Computed values

At the SG4 level, Ta₄Nb₅ (P3̄m1, No. 164) shows a density of states within about 0.2 eV of the Fermi level of 1.366 states/eV per atom.
At the PBEsol level, La₂Pt₃ZnSn₄ (P4̄m2, No. 115) shows a density of states within about 0.2 eV of the Fermi level of 0.393 states/eV per atom.